First-principles data

- SrCa$_2$F$_6$ in I4/mmm, #139, uniaxial [100] strain of -1.5%: HSE06@PBE theoretical E$_g$ 9.3 eV
- Sc$_6$AlB$_2$Sb in P4/mmm, #123: PBE theoretical E$_g$ 0.0 eV
- τ-MnAl in P4/mmm, #123: r2SCAN+rVV10 electronic density of states near the Fermi level (within about 0.2 eV) 0.508 states/eV per atom, average Fermi velocity 5.258 10⁵ m/s, spin polarization near E$_F$ -45.47 %, Hill-averaged shear modulus G$_H$ 88.77 GPa, Young's modulus E in the Hill approximation 213.3 GPa, C$_{11}$ 307.5 GPa
- TiS$_2$, nanosheet: HSE06 IP 6.2 eV
- Ge4SSe2Te in Pm, -2.25% uniaxial strain along [010], other dimensions held: LDA (remark: doubtful: the gap is so narrow that the bands may be inverted) electron band mass 0.26 m_e
- K$_5$LiSe$_3$ in P-62m, #189: SevenNet-l3i5 (machine-learned potential) ΔE$_f$ -1.0 eV atom⁻¹
- W4SeTe7 in Pm, +4.5% biaxial strain in the (001) plane, other dimensions held: PBE+D3(BJ) theoretical E$_g$ 0.0 eV
- AlNbRu$_6$ in P4/mmm, #123, +1.2% isotropic strain within the (001) plane: PBEsol electronic density of states near the Fermi level (within about 0.2 eV) 1.312 states/eV per atom, elastic strain energy 3.684 meV/atom, direction-averaged in-plane stress σ$_{ip}$ (positive for tension) 3.408 GPa
- ordered CsCl$_{0.5}$Br$_{0.5}$ in C2/m, #12, under biaxial strain of +1.6% in the (001) plane, other dimensions fixed: PBE (remark: doubtful) harmonic average of the effective mass of holes over crystal directions 2.610 m_e
- MgSn$_2$O$_3$ in Cmc2$_1$, #36, using the MgZn$_2$O$_3$ cell parameters: PBEsol mean NN distance 2.014 Å, ⟨d⟩ from the Sn site to its 4 NNs 2.217 Å
- VOF$_3$ in Pnc2, #30, +1.5% isotropic strain within the (100) plane: PBE+D3(BJ) (remark: doubtful) electron band mass 5.57 m_e
- ScF$_3$ in P-3m1, #164: HSE06 theoretical direct band gap 8.276 eV
- Sn$_2$SbAuTe$_5$ in P3m1, #156: r²SCAN (remark: doubtful: it includes the strain energy of another functional's geometry) ΔE$_f$ -0.1 eV atom⁻¹
- GeS$_2$O$_6$ in P2$_1$/c, #14: r²SCAN (remark: doubtful) harmonic average of the effective mass of holes over crystal directions 4.157 m_e
- CdSiN$_2$ in R3m, #160, +1% isotropic strain within the (0001) plane: PET-MAD-S 1.6 (machine-learned potential) volume per atom 12 Å3/atom
- InGa4As5 in I-4m2, -1% biaxial strain in the (110) plane: SevenNet-l3i5 (machine-learned potential) elastic strain energy 1.332 meV/atom, direction-averaged in-plane stress σ$_{ip}$ (positive for tension) -0.860 GPa
- Mn$_2$IrCu in Pmmm, #47, uniaxial [100] strain of +1.2%: PBE electronic density of states near the Fermi level (within about 0.4 eV) 0.684 states/eV per atom, max. atomic spin moment m$_s$ 3.033 μ_B, elastic strain energy 1.201 meV/atom, uniaxial stress (tension positive) 2.607 GPa
- La$_2$ScAlO$_6$ in P4/mmm, #123: MACE-MPA-0 (machine-learned potential) (remark: without LO-TO splitting) maximum zone-center phonon frequency (no LO-TO splitting) 727 cm-1
- MnCoNi$_6$ in C2/m, #12, +0.5% isotropic strain within the (001) plane: MEAM (force field) elastic strain energy 0.492 meV/atom, direction-averaged in-plane stress σ$_{ip}$ (positive for tension) 1.406 GPa
- ordered Cs$_{0.5}$Li$_{1.5}$S in P-3m1, #164: WC C$_{13}$ 6.27 GPa, C$_{33}$ 8.56 GPa, C$_{44}$ 5.74 GPa, Poisson's ratio from the Hill-averaged bulk and shear moduli 0.285, polycrystalline P-wave velocity 2.728 km s⁻¹, v$_t$ (polycrystal) 1.496 km s⁻¹
- HgZnSe2 in P3m1, +1.6% biaxial strain in the (10-10) plane: PBEsol elastic strain energy 3.322 meV/atom, direction-averaged in-plane stress σ$_{ip}$ (positive for tension) 1.359 GPa
- CuAl$_7$ in C2/m, #12: r²SCAN lattice parameter a 9.651 Å, unit cell dimension b 5.587 Å, unit-cell edge length c 4.798 Å, crystal density 3.435 g/cm3, mean NN distance 2.745 Å, angle β between the conventional lattice vectors a and c 109.4 deg
- SrCeO$_3$ in P3m1, #156, +0.8% isotropic strain within the (0001) plane: r²SCAN elastic strain energy 1.248 meV/atom, direction-averaged in-plane stress σ$_{ip}$ (positive for tension) 1.862 GPa
- Nb$_3$MoN$_4$ in Pmm2, #25, uniaxial [010] strain of +3%: PET-OMat-S (machine-learned potential) elastic strain energy 16.44 meV/atom, uniaxial stress (tension positive) 15.97 GPa
- TiGeO$_4$ in Pmn2$_1$, #31: PBE volume per atom 10 Å3/atom
- CsLaP2O7 in P4/mmm: SevenNet-l3i5 (machine-learned potential) (remark: without LO-TO splitting) maximum zone-center phonon frequency (no LO-TO splitting) 1140 cm-1
- ordered Al$_{0.75}$In$_{0.25}$ in Pm-3m, #221, +1.5% isotropic strain within the (111) plane: LDA (remark: doubtful) average Fermi velocity 11.93 10⁵ m/s, elastic strain energy 1.625 meV/atom
- ordered Ge$_{0.5}$Sn$_{0.5}$O$_2$ in P-6m2, #187: SevenNet-0 (machine-learned potential) volume per atom 25 Å3/atom
- Mg$_3$Er$_2$Co$_2$ in Pnma, #62: PBE lattice parameter a 18.42 Å, unit cell dimension b 3.844 Å, unit-cell edge length c 7.911 Å
- Ba3Ti2SnO9 in Cmmm, -1.2% uniaxial strain along [100]: r2SCAN+D3(BJ)-ATM elastic strain energy 1.739 meV/atom, uniaxial stress (tension positive) -3.557 GPa
- La$_2$RuAlO$_6$ in P4/mmm, #123: LDA volume per atom 11 Å3/atom
- Ru$_3$Pt in Pm-3m, #221: PBE+SOC electronic density of states near the Fermi level (within about 0.2 eV) 1.066 states/eV per atom, average Fermi velocity 5.340 10⁵ m/s